| Crystal | Space group | Theory | Imaginary part of the interband dielectric function at 3 eV | Imaginary part of the interband dielectric function at 5 eV |
|---|---|---|---|---|
| CoCuMg6O8 | P4/mmm, #123 | r2SCAN+U | 0.19 | 0.66 |